6-atom iridium nucleus on the clean monoclinic ZrO₂(-111) surface, lowest-energy flat-lying configuration
functional: r2SCAN+rVV10
shortest Ir-Ir bond length in the cluster: 2.33 Å
shortest adsorbate–O(surface) distance: 1.91 Å
Q_Bader of the cluster: -0.20 e
Hirshfeld-partitioned net spin moment on the supported cluster: 1.9 Bohr magnetons
cluster–support adhesion energy, E_adh (gas-phase cluster fixed in the adsorbed geometry as reference, positive for binding): 8.72 eV